First-principles data

SiC (Cm), (010) surface, 4.2 Å film / PBE / E_surf: 1.40 J/m² [expt.: SiC (phase not stated): mean surface energy = 2.8 J/m² (ceramic)]
W3Ag(111) (Pm-3m), d_slab = 6.9 Å / PBEsol / E_surf: 2.78 J/m²
ScGaO3(001) (C2/m), d_slab = 11.7 Å / LDA (remark: doubtful: it includes the strain energy of another functional's geometry) / E_surf: 1.74 J/m²
CdSnO3 (C2/m), (001) surface, 7.0 Å film / PBEsol / E_surf: 0.96 J/m²
PtInGa(110) (F-43m), d_slab = 11.1 Å / PET-OMat-S (machine-learned potential) / E_surf: 0.69 J/m²
Ag2Al5(11-20) (R-3m), d_slab = 5.7 Å / PBEsol (remark: doubtful: the cells may differ in a second way, such as a distortion that only some of them made, so their differences needn't come from the stated change) / E_surf: 1.04 J/m²
gamma-TaNO(001), d_slab = 12.8 Å / PBEsol / E_surf: 1.26 J/m²
Al5P3N2(11-20) (R3m), d_slab = 3.6 Å / r2SCAN (remark: doubtful: it includes the strain energy of another functional's geometry) / E_surf: 0.39 J/m²
BaCa2As2(100) (Cmc21), d_slab = 6.9 Å / WC (remark: doubtful: it includes the strain energy of another functional's geometry) / E_surf: 0.85 J/m²
Ti3N2(0001) (R-3c), d_slab = 9.5 Å / BLYP (remark: doubtful: it includes the strain energy of another functional's geometry) / E_surf: 2.34 J/m²
CaCd2As2(11-20) (P-3m1), d_slab = 6.7 Å / BLYP (remark: doubtful: it includes the strain energy of another functional's geometry) / E_surf: 0.45 J/m²
AlCu(001) (Pmmn), d_slab = 15.5 Å / PET-OMat-S (machine-learned potential) / E_surf: 1.29 J/m²
orthorhombic palladium diselenide(100), d_slab = 15.8 Å / PBEsol (remark: doubtful: it includes the strain energy of another functional's geometry) / E_surf: 0.52 J/m²
xenotime-type lutetium phosphate(110), d_slab = 9.6 Å / PBE (remark: doubtful: it includes the strain energy of another functional's geometry) / E_surf: 0.86 J/m²
Co (Fm-3m), (001) surface, 3.5 Å film / PBEsol / E_surf: 2.92 J/m² [expt.: Co (Fm-3m): mean surface energy = 1.95 J/m² (solid-vapour, near melting point)]
wurtzite cadmium selenide(10-10) (P63mc), d_slab = 14.9 Å / PET-OMAD-S (machine-learned potential) / E_surf: 0.30 J/m²
wurtzite indium antimonide(11-20), d_slab = 4.7 Å / LDA (remark: doubtful: it includes the strain energy of another functional's geometry) / E_surf: 0.43 J/m²
B2NP (R3m), (11-20) surface, 10.1 Å film / rSCAN (remark: doubtful: it includes the strain energy of another functional's geometry) / E_surf: 0.44 J/m²
Ca2N (dicalcium nitride) (R-3m), (11-20) face, d_slab = 8.9 Å / r2SCAN+D3(BJ) (remark: doubtful: it includes the strain energy of another functional's geometry) / E_surf: 1.06 J/m²
ordered SnS0.5Te0.5(11-20) (R-3m), d_slab = 8.5 Å / r2SCAN (remark: doubtful: it includes the strain energy of another functional's geometry) / E_surf: 0.15 J/m²
CuAl2-type Ta2Ni (I4/mcm), (101) surface, 9.6 Å film / EAM (force field) / E_surf: 2.29 J/m²
AuAlS3(010) (Cc), d_slab = 11.3 Å / PBEsol / E_surf: 0.48 J/m²
Al5P3As2 (Imm2), (100) surface, 5.9 Å film / PBEsol / E_surf: 0.97 J/m²
PtNiSi2 (P4mm), (110) surface, 4.6 Å film / PET-OMat-S (machine-learned potential) (remark: doubtful: the cells may differ in a second way, such as a distortion that only some of them made, so their differences needn't come from the stated change) / E_surf: 0.70 J/m²